DFT results

Al2Ni9Zr (P4/mmm) was studied in r²SCAN, where its ratio of absorption cross-section to particle volume for a small sphere suspended in water at wavelengths of 400 to 700 nm equals 14 μm²/μm³ and its ratio of absorption cross-section to particle volume for a small sphere suspended in water at wavelengths of 700 to 1350 nm equals 2.7 μm²/μm³. CoCuGe2Y (I-4m2) was studied in r²SCAN, where its mean atoms-in-molecules (AIM) charge on Y equals 1.71 e, its mean atoms-in-molecules (AIM) charge on Co equals -0.13 e, its mean atoms-in-molecules (AIM) charge on Cu equals -0.21 e and its mean atoms-in-molecules (AIM) charge on Ge equals -0.69 e. Bi2MnPtO8 (Cmmm) was studied in r²SCAN, where its magnitude of C_Q(Mn) equals 25.4 MHz and its highest nuclear quadrupole resonance frequency of manganese equals 7.53 MHz. Rh5Sc6Zn (Immm) was studied in r²SCAN, where its number of electrons in occupied 3d states per Sc atom equals 1.8, its centroid of the occupied Sc 3d PDOS (E_F = 0) equals -2.43 eV, its number of electrons in occupied 4d states per Rh atom equals 8.4, its centroid of the occupied Rh 4d PDOS (E_F = 0) equals -2.83 eV, its number of electrons in occupied 3d states per Zn atom equals 9.9 and its centroid of the occupied Zn 3d PDOS (E_F = 0) equals -7.53 eV.